Simulation summary

| formula | space group | case | method | remark | result |
|---|---|---|---|---|---|
| As vacancy with added F near the Al2O3/As-terminated In0.5Ga0.5As(001) interface | - | 1.1 Å below the upper Al2O3/As-terminated In0.5Ga0.5As(001) interface (interface 1), in the In0.5Ga0.5As | HISS | one site in one model; not checked against measurements | passivation reaction energy (negative if exothermic) exchanging atoms with F2 molecules (Fermi level at mid-gap of In0.5Ga0.5As) -5.07 eV; passivation reaction energy (negative if exothermic) from HF, releasing 1/2 H2 (Fermi level at mid-gap of In0.5Ga0.5As) -2.03 eV |
| reaction MoF5(g) + 5/4 N2H4(g) → MoN(cr) + 3/4 N2(g) + 5 HF(g) | - | - | r²SCAN+rVV10//rev-vdW-DF2 | this method missed its lab check, putting depositions too far uphill | electronic reaction energy -0.40 eV; reaction free energy with each gas at 1 bar (200 °C) -2.69 eV; reaction free energy with each gas at 1 bar (300 °C) -3.11 eV; reaction free energy with each gas at 1 bar (400 °C) -3.53 eV |
| bare Mo(110) | - | ordered monolayer of the carboxylic acid C11H5F17O2 (R-COOH → RCOO* + ½ H2, R = 1H,1H,2H,2H-perfluorodecyl) | BEEF-vdW on rev-vdW-DF2 geometries | not checked against measurements; a small difference, which magnifies errors; at one density or more, a carboxylate has bent over, and binds through its carbon too | reaction energy per added molecule (on going from 2.86 to 3.58 per nm², negative if favourable) -3.2 eV |
| acid hydrolysis with H3O⁺ of the Si–H bond of Si(SiH3)F2–H, a Si cluster model, in water | - | 3 additional explicit water molecules, 1 M etchant, associative mechanism | ωB97M-V/C-PCM//B3LYP-D4 | this method missed its lab check; no saddle was found, so a constrained structure stands in for it; probably too high, as the hydronium must stay beside the bond | Gibbs energy of the first transition state relative to the separated reactants (Si-O forms, 25 °C) 64.7 kJ/mol |
| Si2CN4 | Aea2 | Mo on C's site | r²SCAN with HSE06 band edges | - | zero phonon line (hole capture at charge -1) 2.99 eV; relaxation energy (hole capture at charge -1) 1.23 eV; mean phonon energy (hole capture at charge -1) 83 meV; classical barrier to nonradiative capture (hole capture at charge -1) 0.63 eV; emission width at 300 K (hole capture at charge -1) 0.79 eV |
| the reaction Ru(cymene)(chd)* → Ru(cyclo[C(CH(CH2)(CH3))CHCHC(CH3)CHCH])(chd)* + H* on Ru(10-15) precovered with 0.6 cymene per nm² | - | 1.69 nm² cell, chd: 1,3-cyclohexadiene, cymene: p-cymene | r²SCAN+rVV10//rev-vdW-DF2 | the same calculation in rev-vdW-DF2 missed its lab check on clean surfaces' barriers; the search may have missed a lower arrangement of the layer | energy of the transition state relative to the gas-phase reactant -5.21 eV; energy of the transition state less that on the clean surface, both relative to the gas 0.53 eV |
| Ir(111) covered by a quarter monolayer of fcc-hollow O in a (2×2) structure | - | band of the C-H stretch of CH bonded to two C and Ru (the higher in wavenumber of 2 such; 8 modes per cell) at the reacting site after the step RuCp2 → C10H9Ru* + H* (RuCp2 dissociates at a C-H bond of a ring), lateral cell size 1.0 nm² | rev-vdW-DF2 | not checked against measurements; the product may have lower forms | infrared intensity (per cell, field normal to the surface) 11 km/mol |
| α-quartz SiO2(0001) with 9.7 geminal silanols per nm² | - | band of the Si-O stretch of OH bonded to Si (the lower in wavenumber of 2 such; one mode per cell), 1.4 nm² cell | rev-vdW-DF2 | such values missed their lab check in r2SCAN+rVV10; less sure, as it couples to atoms that were held | harmonic wavenumber 873 cm-1 |
| hydroxylated m-ZrO2(-111) slab with 4.5 bridge-bonded OH per nm² of surface | - | Cl atom (bonded to Si, and to Zr of the surface; one of 2 alike) of intact adsorbed SiHCl3, coverage 0.75 × 10¹⁴ cm⁻² | r²SCAN ΔSCF on r²SCAN+rVV10 geometries | not checked against measurements; at best metastable, as a reacted form is lower; a bond of the surface opens | core-level Cl 2p3/2 binding-energy shift (relative to Cl bonded to Si in gaseous SiHCl3) -3.35 eV; initial-state part of the Cl 2p3/2 shift (relative to Cl bonded to Si in gaseous SiHCl3) -1.64 eV; final-state (screening) part of the Cl 2p3/2 shift (relative to Cl bonded to Si in gaseous SiHCl3) -1.71 eV |
| Al(CH3CH(CH3)O)(CH3)2 + CH3CH2OH → Al(CH3CH2O)(CH3)2 + CH3CH(CH3)OH (gas phase) | - | - | r²SCAN-D4//ωB97X-D3(BJ) | - | reaction enthalpy at 298 K 0.2 kJ/mol |
| a Ge vacancy with added H near the interface of pseudomorphic Si0.5Ge0.5 on Si(001) | - | 3.5 Å into the Si0.5Ge0.5 from interface 1 | r2SCAN | one site in one model; not checked against measurements | binding energy (positive if bound) relative to interstitial H 8.1 Å into the Si0.5Ge0.5 (Fermi level at mid-gap of Si0.5Ge0.5) 1.89 eV; binding energy (positive if bound) relative to interstitial H 8.1 Å into the Si0.5Ge0.5 (Fermi level at the CBM of Si0.5Ge0.5) 1.47 eV |
| Si(100)-(2×1) with the dangling bond of every dimer atom saturated by one H | - | surface Si atom (bonded to 4 Si, and to Co of the adsorbate; 1.3 Å below the adsorbate-free surface's top heavy atom) beside the adsorbed product of the step Si-H* + CoCp(CO)2 → Si-Co(CO)2* + CpH, coverage 0.85 × 10¹⁴ cm⁻² | PBEsol ΔSCF on r²SCAN+rVV10 geometries | its lab check passed, but had no case like this; the product may have lower forms | core-level Si 2p3/2 binding energy (from the vacuum level of the adsorbate-free surface, calibrated to one measured line) 104.02 eV; core-level Si 2p3/2 binding-energy shift (relative to the substrate's own line) 0.03 eV |